HSE06 ΔSCF on r2SCAN+rVV10 geometries run on amorphous SiO2 with 4.1 OH per nm², surface O atom (bonded to 2 Si, and to Zr of the adsorbate; 1.2 Å below the adsorbate-free surface's top heavy atom; one of 2 alike) beside intact adsorbed Zr(NMe2)4, coverage 0.69 per nm² (remark: its lab check passed, but had no case like this; one small patch, and a learned potential made the glass; the surface is metastable, as it has a lower form; at best metastable, as a reacted form is lower) finished: O 1s core ionization energy (relative to the vacuum level of the surface with no adsorbate, calibrated using one experimental peak) = 537.53 eV, oxygen 1s core-electron binding energy shift (ΔCEBE) from the same level in the substrate = -0.64 eV